{"compound": "single Cu adatom on the Ru(0001) surface whose outermost layer is one-quarter Cr", "method": "PBEsol", "remark": "the same calculation in r2SCAN+rVV10 missed its lab check on metal adatoms; the added element's arrangement is assumed", "energy of adsorption from the free atom (negative for stable adsorption) [eV]": -3.679}
{"compound": "single Mo adatom on the Cu(100) surface whose outermost layer is one-quarter Zr", "method": "RPBE", "remark": "the same calculation in r2SCAN+rVV10 missed its lab check on metal adatoms; the adatom is metastable, as it's lower once it enters or rearranges the surface; functionals disagree on its spin; the added element's arrangement is assumed", "energy of adsorption from the free atom (negative for stable adsorption) [eV]": -3.165}
{"compound": "Ru adatom on pseudomorphic 2 ML Mo/Ta(110)", "method": "RPBE", "remark": "the same calculation in r2SCAN+rVV10 missed its lab check on metal adatoms; the added element's arrangement is assumed", "energy of adsorption from the free atom (negative for stable adsorption) [eV]": -5.512}
{"compound": "isolated Ru(ads) on biaxially strained Co(0001) (ε = −1.5%, compressive)", "method": "RPBE", "remark": "the same calculation in r2SCAN+rVV10 missed its lab check on metal adatoms", "energy of adsorption from the free atom (negative for stable adsorption) [eV]": -4.162}
{"compound": "a single Cu adatom on Mo(110) with Sn in a quarter of its top layer", "method": "PBEsol", "remark": "the same calculation in r2SCAN+rVV10 missed its lab check on metal adatoms; the added element's arrangement is assumed", "energy of adsorption from the free atom (negative for stable adsorption) [eV]": -3.474}
{"compound": "a single Au adatom on TiN(111), with a full layer of O in the places of the next N", "method": "r2SCAN+rVV10", "remark": "this method missed its lab check on metal adatoms; the adatom is metastable, as it's lower once it enters or rearranges the surface; an idealized termination", "energy of adsorption from the free atom (negative for stable adsorption) [eV]": -0.601}
{"compound": "lone Ir adatom on an Pt-doped Ir(111) surface (1/4 of top-layer sites substituted)", "method": "RPBE", "remark": "the same calculation in r2SCAN+rVV10 missed its lab check on metal adatoms; the added element's arrangement is assumed", "energy of adsorption from the free atom (negative for stable adsorption) [eV]": -4.839}
{"compound": "single Mg adatom on Si(111), with one CH3 on each top Si atom", "method": "PBEsol", "remark": "the same calculation in r2SCAN+rVV10 missed its lab check on metal adatoms", "energy of adsorption from the free atom (negative for stable adsorption) [eV]": -0.052}